DFT results

tetragonal germanium dioxide, gold replacing germanium, charge 0, spin 1/2, about C2h symmetry, nucleus: Ge with 6 O at 1.82 to 1.93 Å, 2.94 Å from the atom with the most spin, mean of 2 alike by DD-PBE0 on HSE06 geometries (remark: the isotropic part lacks core polarization) → isotropic ⁷³Ge hyperfine constant 6.45 MHz, ⁷³Ge anisotropic hf coupling A$_{aniso}$ (A∥ = A$_{iso}$ + 2A_aniso) -0.16 MHz
diamond-cubic germanium (space group Fd$\bar{3}$m), carbon–vacancy pair, at the measured lattice, charge -1, spin 1/2, about Cs symmetry, nucleus: Ge with 4 Ge at 2.44 to 2.48 Å, 3.55 Å from the atom with the most spin by PBEsol on HSE06 geometries (remark: sensitive to the k-mesh; the isotropic part lacks core polarization) → isotropic ⁷³Ge hyperfine constant -9.12 MHz, ⁷³Ge anisotropic hf coupling A$_{aniso}$ (A∥ = A$_{iso}$ + 2A_aniso) -1.98 MHz